Simulation summary

Within HSE06+D3, CdAt<sub>2</sub> [R-3m, #166] (under 1.5 GPa) is found to have a theoretical minimum direct energy gap of 2.311 eV.
InGa<sub>2</sub>As<sub>3</sub> [Imm2, #44] was studied in B1WC, where its theoretical minimum direct energy gap equals 0.825 eV.